## barium hafnium oxide (Ba2HfO4) (I4/mmm)
GW (G₀W₀@PBE) results
theoretical band gap: 4.7 eV

## HfSiN2O (Cc)
PBEsol results
mean distance from the Hf site to its 4 nearest neighbours: 2.048 Å

## scandium aluminum nitride (Sc2AlN3) (P-3m1), uniaxially strained by +2% along [11-20]
HSE06 results
theoretical band gap: 1.3 eV

## HfMg4SiO8 (C2/m), under 16 GPa pressure
r2SCAN results
electron effective mass: 0.51 m_e

## Pt6GeSi2 (P31m)
MACE-MPA-0 (machine-learned potential) results
lowest optical phonon at the zone centre (negative if imaginary): -55.05 cm⁻¹

## Sc2InGaN4 (Fmmm)
WC results
remark: doubtful: it includes the strain energy of another functional's geometry
formation energy: -1.0 eV/atom

## spinel In2ZnO4, uniaxially strained by +2% along [110]
PBEsol results
density: 6.642 g/cm³
mean distance to the nearest neighbour: 2.071 Å
shortest distance from O to its first shell of neighbours: 2.022 Å
longest distance from O to its first shell of neighbours: 2.194 Å
mean transverse strain: -0.634 %

## MoWO6 (P4mm), +0.75% biaxial strain in the (001) plane
LAK results
energy relative to the unstrained cell: 1.904 meV/atom
mean in-plane stress, positive in tension: 2.876 GPa

## ThCr2Si2-type Ni2KSe2 (I4/mmm)
PBE results
formation energy: -0.5 eV/atom

## barium calcium hafnium oxide (BaCaHf2O6) (P4/mmm), in the unit cell of BaSrHf2O6
PBE0 results
theoretical band gap: 5.9 eV

## lanthanum oxide (La2O3) (P-3m1), under biaxial strain of -1.2% in the (10-10) plane
r²SCAN+D4 results
energy relative to the unstrained cell: 1.901 meV/atom
mean in-plane stress, positive in tension: -1.577 GPa

## Li6Hf2Se7 (C2/c)
PBE results
theoretical smallest direct gap: 1.561 eV

## barium niobium titanium oxide (Ba2NbTiO6) (P4/mmm), +2.25% shear deformation between [100] and [001]
LDA results
density of states within about 0.2 eV of the Fermi level: 0.206 states/eV per atom
energy relative to the unstrained cell: 2.250 meV/atom
shear stress: 2.511 GPa

## HfCr2Ni9 (I4/mmm)
PBE results
magnetic moment: 0.0 μB/atom

## CsLiCdF4 (P4/mmm)
r²SCAN+rVV10 results
hole mass (harmonic mean over directions): 1.436 m_e

## aluminum niobium oxide (AlNbO4) (P21)
PBE results
formation energy: -2.7 eV/atom

## chromite (Cr2FeO4), uniaxially strained by -2% along [110]
PBEsol results
density: 5.294 g/cm³
mean distance to the nearest neighbour: 1.950 Å
shortest distance from O to its first shell of neighbours: 1.939 Å
longest distance from O to its first shell of neighbours: 1.986 Å
mean transverse strain: 0.665 %
measured: unstrained Cr2FeO4 (chromite, spinel, Fd-3m): density = 5.1 g/cm³ (specific gravity of mineral)

## ordered WS0.75Se1.25 (Cm), Cm-ordered, unlike-pair fraction 55%
PBE results
theoretical smallest direct gap: 1.371 eV

## rutile TiO2 (P42/mnm), -3% biaxial strain in the (100) plane
WC results
theoretical smallest direct gap: 2.088 eV
measured: unstrained TiO2 (rutile, P42/mnm): smallest direct gap = 3.2 eV

## hafnium tin oxide (HfSnO4) (Pmn21), under 20 GPa pressure
r2SCAN results
volume: 11 Å³/atom

## yttrium indium nitride (Y2InN3) (P-3m1)
r2SCAN results
formation energy: -1.3 eV/atom

## yttrium scandium indium nitride (YScInN3) (Pm)
MACE-MPA-0 (machine-learned potential) results
shear modulus (Hill average): 96.69 GPa
Young's modulus (Hill average): 240.8 GPa
Poisson's ratio (Hill average): 0.245
longitudinal speed of sound in a polycrystal: 6.830 km/s
transverse speed of sound in a polycrystal: 3.968 km/s
elastic Debye temperature: 556.0 K

## tin sulfide (SnS2) (I-42d)
LDA results
electron effective mass: 0.21 m_e

## cobalt indium boride (Co20In3B6) (Fm-3m)
PBE results
volume: 10 Å³/atom

## tetragonal BaO2 (I4/mmm)
HSE06@PBE results
theoretical smallest direct gap: 3.947 eV

## CdGeBr6 (R3)
PET-OMAD-S+D3(BJ) (machine-learned potential) results
volume: 27 Å³/atom

## VOCl (P2/c)
SCAN results
remark: doubtful: the gap is so narrow that the bands may be inverted
electron effective mass: 1.17 m_e

## SnHfSe2Te2, ultrathin sheet, biaxially strained in plane by +1.5%
RPBE results
density of states within about 0.2 eV of the Fermi level: 0.277 states/eV per atom

## Ti2Sr2Sb2OF2 (I4/mmm)
PBEsol results
density of states within about 0.2 eV of the Fermi level: 0.403 states/eV per atom

## indium gallium aluminum selenide (InGa2AlSe6) (Cm)
PBE results
electron effective mass: 0.16 m_e

## CdHgSTe (R3m), in the unit cell of HgZnSTe
PBEsol results
mean distance to the nearest neighbour: 2.524 Å
mean distance from the Cd site to its 4 nearest neighbours: 2.552 Å

## potassium sodium chloride (KNa2Cl3) (Immm), uniaxially strained by +1% along [100]
PBEsol results
energy relative to the unstrained cell: 0.088 meV/atom
uniaxial stress, positive in tension: 0.291 GPa